DFT results

| Crystal | Space group | System | Functional | Result |
|---|---|---|---|---|
| MgCoO2 | P4/mmm | temperature: 300 | Boltzmann equation in r²SCAN+U | mean relative phonon linewidth at 300 K (BTE, r2SCAN+U) 1.32 %; off-diagonal share of the phonon thermal conductivity at 300 K in an r2SCAN+U BTE calculation 1.11 % |
| TiNbB2 | Amm2 | - | r²SCAN | spin polarization P of the electric current (P < 0 for minority spin) 0.00 %; ħω_p (minimum over directions) 3.53 eV; maximum directional plasma frequency ωp,max 6.48 eV; resistivity × mean free path (ρλ) 11.3 10⁻¹⁶ Ω m²; ρλ figure of merit along the optimum axis 6.3 10⁻¹⁶ Ω m²; resistivity–mean free path product along the least favorable axis 19.0 10⁻¹⁶ Ω m² |
| schafarzikite-type MgSb2O4 | - | - | r²SCAN | κL along the highest-κ direction at 300 K (r2SCAN, BTE) 6.24 W m-1 K-1 |
| MgZnSnO4 | Imma | (101) face | r²SCAN | E_surf 1.33 J m-2 |